TiFeCo2Sb2 (space group P-4m2)
functional: r2SCAN
formation energy from the elements: -0.29 eV/atom

Ir2In2Sn (space group P63/mmc)
functional: r2SCAN
formation energy from the elements: -0.15 eV/atom

TiGeO4 (space group Cmmm)
functional: r2SCAN
formation energy from the elements: -2.56 eV/atom

LuScC (space group R3)
functional: r2SCAN
formation energy from the elements: -0.47 eV/atom

Ni3GaSb (space group P-6m2)
functional: r2SCAN+rVV10
formation energy from the elements: -0.32 eV/atom

SrAg2GeS4 (space group I-42m)
functional: HSE06+D3
formation energy from the elements: -0.89 eV/atom

Co2NiIr (space group Cmcm)
functional: r2SCAN
formation energy from the elements: -0.03 eV/atom

ScNbFeAl3 (space group R-3m)
functional: r2SCAN
formation energy from the elements: -0.41 eV/atom

CaCu5V2O12 (space group P2)
functional: r2SCAN
formation energy from the elements: -1.57 eV/atom

ScHf2Ti6N9 (space group R-3)
functional: r2SCAN
formation energy from the elements: -1.95 eV/atom

Cs2TiSi2Te6 (space group C2/m)
functional: r2SCAN+rVV10
formation energy from the elements: -0.69 eV/atom

TaW3 (space group Cmcm)
functional: r2SCAN
formation energy from the elements: -0.08 eV/atom